First-principles data

PBEsol ΔSCF on r²SCAN+rVV10 geometries gives an Ir atom (in C10H14IrO4; bonded to 4 O, and to 2 O of the surface) of the adsorbed product of the step O-H* + Ir(acac)3 → O-Ir(acac)2* + Hacac on hydroxylated monoclinic HfO2(-111), with 2.3 terminal OH and 2.3 bridging OH per nm² (coverage 0.76 per nm²) (remark: its lab check passed, but had no case like this; its calibration, in a metal, may not carry over; the product may have lower forms; less sure for a transition metal in a compound) an Ir 4f7/2 binding energy (referenced to the vacuum level of the adsorbate-free surface, calibrated to one measured line) of 67.20 eV.

r²SCAN on HSE06 geometries gives Si-site Hg in 4H-SiC (4H polytype, charge 0, spin 1, on the hexagonal site of Si, about Cs symmetry, nucleus: Si with 4 C at 1.84 to 1.88 Å, 1.84 Å from the atom with the most spin) (remark: the isotropic part lacks core polarization) a ²⁹Si isotropic hf coupling (A<sub>xx</sub> + A<sub>yy</sub> + A<sub>zz</sub>)/3 of 10.9 MHz and a ²⁹Si anisotropic HFCC A<sub>aniso</sub> (A∥ = A<sub>iso</sub> + 2A_aniso) of 0.22 MHz.

HSE gives La-site Cu in hexagonal La<sub>2</sub>O<sub>3</sub> in P-3m1 (charge +2, spin 1, about C1 symmetry, nucleus: La with 7 O at 2.34 to 2.81 Å, 2.72 Å from the atom with the most spin, mean of 2 alike) (remark: a lower, rearranged state exists; the isotropic part lacks core polarization) a ¹³⁹La isotropic hyperfine coupling constant of -6.48 MHz and an anisotropic ¹³⁹La hyperfine coupling constant b (A∥ = a + 2b) of -0.65 MHz.

BEEF-vdW on rev-vdW-DF2 geometries gives an ordered monolayer of the thiol C2H6S (R-SH → RS* + ½ H2, R = ethyl) on bare RuAl(110) (5.32 molecules per nm², 2 per cell) (remark: this kind of calculation missed its lab check; r2SCAN+rVV10's magnetism here may be an artefact; such changes were mostly too negative) a work function difference (coated minus uncoated) of -1.24 eV.

harmonic transition-state theory on r²SCAN+rVV10//rev-vdW-DF2 gives the reaction MoCl4* → MoCl3* + Cl* on Si-terminated Mo3Si(110) precovered with 5.9 I per nm² (1.35 nm² cell) (remark: the same calculation in rev-vdW-DF2 missed its lab check on clean surfaces' barriers; may be too fast, as any rise to the separated fragments isn't counted) a log10 of the forward rate coefficient in s⁻¹ at 200 °C of 1.4, a log10 of the forward rate coefficient in s⁻¹ at 300 °C of 3.2, a log10 of the forward rate coefficient in s⁻¹ at 400 °C of 4.4 and a common logarithm of the reaction probability per surface collision from the gas phase at 300 °C, layer blocking not included of -10.3.

ωB97X-D3(BJ) predicts that the gas-phase addition WO2Cl2 + SiH3N(CH3)2 → WO(N(CH3)2)(SiH3O)Cl2 has a partial charge on the product's tungsten atom (Hirshfeld scheme) of 0.75 e and a partial charge on the product's silicon atom (Hirshfeld scheme) of 0.37 e.

RPBE gives the Mn monomer at an A step (square microfacet) on Re(0001) (remark: functionals disagree on its spin) a total-energy difference, adatom at the base of the step minus adatom on the terrace of -0.825 eV.

PBEsol ΔSCF on r²SCAN geometries gives Zn-site Pb in ZnSe (charge 0, atom: Se with 3 Zn at 2.43 Å and 1 Pb at 2.85 Å, 2.9 Å from the defect) (remark: such values missed their lab check, which had only other elements) a Se 3d core-level shift (CLS) referenced to the ideal bulk crystal of -0.38 eV.

LAK on r²SCAN geometries gives an H atom (of a hydroxyl; nearest O at 0.966 and 2.24 Å; its O has Ga at 2.00 Å (which has 5 O), In at 2.38 Å (6 O)) at interstitial H (charge -1; as a hydroxyl; nearest metals Ga at 2.4 Å, Ga at 2.7 Å, Ga at 2.7 Å, In at 2.7 Å and In at 2.8 Å) in amorphous In-Ga-Zn-O (In:Ga:Zn = 1:3:2) (remark: such values missed their lab check, which had only other elements; a learned potential made the glass; metals trap two of the electrons, and in HSE06 such forms are almost never as stable as charge +1) a nuclear quadrupole coupling constant C_Q of ²H of 0.299 MHz and an EFG asymmetry parameter η of 0.03.

PBEsol on rescaled r²SCAN geometries (VASP) gives vanadium replacing carbon at the intrinsic stacking fault on the (111) plane in cubic C in Fd-3m (defect charge of +1) (remark: not checked against measurements; a lower structure may be missing) a segregation energy at the site closest to the fault plane (negative = bound) of -0.455 eV.

HSE gives Ga-site C in cubic ordered Ga<sub>0.875</sub>Al<sub>0.125</sub>As in F-43m (alloy with ordered site occupancy, 4a crystallographic site with 4 adjacent arsenic atoms, 2.46 Å away on average) (remark: a further charge may be stable; this method missed its lab check) a highest thermodynamically stable charge state of 1 e and a lowest value of q among the stable charge states of -1 e.

HSE06 (relaxed in HSE06) predicts that the N-for-O substitution in amorphous Ga-Zn oxide with 5 Ga to every 1 Zn (O site, d(Ga–O) = 1.84, 1.86, 2.01 Å in the defect-free cell, E<sub>F</sub> = E<sub>CBM</sub>, chemical potentials from ½N<sub>2</sub> and ½O<sub>2</sub>) (remark: a learned potential made the glass; not checked against measurements, and a related check on crystals missed; one site in one model; may include the glass's own relaxation; includes a lasting rearrangement of the glass) has an E<sub>f</sub> (q = +1) of 6.53 eV.

optB88-vdW//rev-vdW-DF2 predicts that the reaction SiF3CH3* → SiF2CH3* + F* on Si/Ti-terminated Ti5Si3(0001) (remark: not checked against measurements; the program warned about an electronic state) has a reaction energy relative to isolated adsorbed species, without coadsorbate interactions of -1.48 eV.

RPBE//r²SCAN+rVV10 predicts that the etch step (*Ge)(*GeH)GeCl2 + Cl(g) → Ge-Cl-Ge, with the radical bridging the two atoms whose bond has parted (Cl• breaking the Ge-Ge chain bond; once the site has reacted with 1 HCl) on Ge(110) with one H on each top Ge atom (A = 1.36 nm² per surface cell) (remark: not checked against measurements; other bonds change too; without the halogen atom's spin-orbit coupling) has a ΔE<sub>rxn</sub> (separated reactants → product) of -2.40 eV.

r²SCAN on r²SCAN+rVV10 geometries gives one N2 molecule in amorphous Ga2O3 (at one cell's lowest site, centred 0.77 Å from the nearest atom of the undisturbed glass, closest contact N to O 2.48 Å) (remark: not checked against measurements; a learned potential made the glass; bonds of the glass change) an E(host + dissolved gas) − E(host) − E(free gas) of 1.24 eV.

ωB97X-D3(BJ) predicts that the gas-phase protolysis SiF(CH3)2(N(CH3)2) + HF → SiF2(CH3)(N(CH3)2) + CH4 has a Δ<sub>r</sub>S(298 K, 1 bar) of 1.2 J/(mol K) and a ZPE correction to ΔH<sub>rxn</sub> of 4.5 kJ mol⁻¹.